Calculated properties

## monoclinic Bi$_2$Si$_2$O$_7$ in C2/m, +1% isotropic strain within the (001) plane
MACE-MPA-0 (machine-learned potential) results
strain-induced change in total energy: 1.394 meV atom⁻¹
⟨σ$_∥$⟩ (tension positive): 1.565 GPa

## orthorhombic cadmium diphosphide, (100) in-plane biaxial strain of +2%, no out-of-plane cell relaxation
PET-MAD-S 1.6 (machine-learned potential) results
strain-induced change in total energy: 7.334 meV atom⁻¹
⟨σ$_∥$⟩ (tension positive): 2.392 GPa

## monoclinic Al$_4$Co$_4$NbTaTi$_2$ in Cm, (001) in-plane biaxial strain of +3%, no out-of-plane cell relaxation
PET-OMat-S (machine-learned potential) results
strain-induced change in total energy: 25.88 meV atom⁻¹
⟨σ$_∥$⟩ (tension positive): 9.201 GPa

## monoclinic Ni$_2$Sr$_2$As$_2$N in C2/m, +2% uniaxial deformation along [001], cell otherwise fixed
SevenNet-l3i5 (machine-learned potential) results
strain-induced change in total energy: 1.898 meV atom⁻¹
tension-positive uniaxial stress: 1.463 GPa